A 2D sheet of monoclinic ordered ZrSnS<sub>0.5</sub>Se<sub>3.5</sub> (Cm) (2 layers) was studied in PBE+D3(BJ), where its cleavage energy equals 0.40 J/m^2.

SnSi2C3 (P3m1) was studied in PBEsol, where its lattice constant a equals 3.244 Å and its length of lattice vector c equals 7.996 Å.

A sheet of Pt4SeS7 (P3m1) (3 layers) was studied in LDA (remark: doubtful), where its ionization energy equals 5.70 eV.

The (001) surface of ZrOS (P213) (11.4 Å film) was studied in PBEsol, where its theoretical energy band gap equals 1.91 eV.

Within r2SCAN+rVV10, a neutral Nb vacancy (next to 5 C) in TiNbCN (P-6m2) (36-atom cell) is found to have an electronic DOS in a window of about ±0.4 eV centered on the Fermi energy of 0.383 states/eV per atom.

monoclinic ordered BiSbSe<sub>1.5</sub>Te<sub>1.5</sub> (C2/m) was studied in PBEsol (remark: without LO-TO splitting), where its ω<sub>max</sub>(Γ) equals 173 cm^-1.

Within PBE, delafossite PdCoO<sub>2</sub> (remark: doubtful) is found to have an electronic DOS in a window of about ±0.2 eV centered on the Fermi energy of 0.200 states/eV per atom.

The (010) facet of monoclinic copper germanium selenide (Cc) (6.0 Å film) was studied in r2SCAN, where its mean nearest-neighbour (NN) spacing equals 2.368 Å, its vertical distance between the film's topmost and bottommost nuclei equals 4.473 Å and its minimum interatomic distance equals 2.339 Å.

Within PET-OMAD-S (machine-learned potential), orthorhombic ordered Mo<sub>0.75</sub>W<sub>0.25</sub>Si<sub>2</sub> (Immm) is found to have a Hill-averaged shear modulus G<sub>H</sub> of 161.4 GPa, a Young's modulus E in the Hill approximation of 383.6 GPa, a Poisson's ratio (Voigt–Reuss–Hill average) of 0.188, an isotropic aggregate V<sub>P</sub> of 7.616 km s⁻¹, a transverse wave speed c<sub>T</sub> in a polycrystalline solid of 4.720 km s⁻¹ and a Θ<sub>D</sub> (elastic) of 654.0 K.

FeB-type TiSi (Pnma) was studied in PET-OMat-S (machine-learned potential), where its mean atomic volume equals 14.9 Å³ per atom.

cubic ordered Al<sub>0.75</sub>Ga<sub>0.25</sub>As (P-43m) was studied in PBE, where its mean atomic volume equals 23.6 Å³ per atom.

The (110) surface of Sc3Al2N5 (I4/mmm) (6.5 Å film) was studied in PBEsol, where its surface energy γ equals 1.18 J/m^2.